| compound | symmetry | method | density of states within about 0.4 eV of the Fermi level [states/eV per atom] |
|---|---|---|---|
| RhZnAl4 | I41/amd | DFT-HSE06 | 0.321 |